DFT results

Experiment gives CCaO3 (R-3c) a C33 of 80.1 GPa (calcite, single crystal, 298 K), a C44 of 33.5 GPa (calcite) and a C66 of 43.3 GPa (calcite, single crystal). With revTPSS, we obtain for calcite CCaO$_3$ (R$\bar{3}$c, No. 167) an elastic constant C33 of 81.4 GPa, an elastic constant C44 of 33.4 GPa and an elastic constant C66 of 44.5 GPa. Experimentally, Cr2O3 (R-3c) has a C33 of 362 GPa (eskolaite, 298 K) and a C44 of 159 GPa (eskolaite, 298 K). Calculations on rhombohedral Cr$_2$O$_3$ (R$\bar{3}$c, No. 167) with AM05 yield an elastic constant C33 of 348 GPa, an elastic constant C44 of 154 GPa and an elastic constant C66 of 79.8 GPa.